- HfZrO4 (HZO) (Pc), substitutional N on the O site next to substitutional N on the O site, polar orthorhombic phase, Hf and Zr in alternate (001) planes, charge +3, spin 1/2, on the O site with 2 Hf and 1 Zr at a mean 2.11 Å and the O site with 2 Hf and 2 Zr at a mean 2.19 Å, about C1 symmetry, nucleus: Zr with 5 O at 1.97 to 2.20 Å and 2 N at 2.26 to 2.42 Å, 2.42 Å from the atom with the most spin: r²SCAN on HSE06 geometries (remark: the isotropic part lacks core polarization; in a test radical the isotropic part was over 25% off the all-electron value) anisotropic component (A∥ − A_iso)/2 of the ⁹¹Zr hyperfine tensor -7.51 MHz
- unsupported (001) nanosheet comprising 6 cationic layers of m-ZrO2 (P21/c), 2×1 cell, bare, doped with 1 Sn for Zr per 54 Å² cell, dopants in the outermost cation layer: one-shot HSE06 on r²SCAN+rVV10 orbitals and geometries (remark: not checked against measurements) solution energy (taking up rutile SnO2 and giving off monoclinic ZrO2) 0.282 eV per Sn